Computed values

## Mg2GeZnS4 (P4mm), applied [100]–[001] shear of +3%
PET-OMAD-S (machine-learned potential) results
energy relative to the unstrained cell: 1.988 meV/atom
shear stress: 1.196 GPa

## Ga2PAs (Pmn21), (001)-plane biaxial strain: +2%, cell clamped out of plane
mBJ results
electron effective mass: 0.11 electron masses

## Pt3Zn3Ga2 (Pm)
GGA-PBE results
formation energy: -0.44 eV per atom

## Sn2CSe6 (C222)
GGA-PBE results
volume: 35.1 Å³ per atom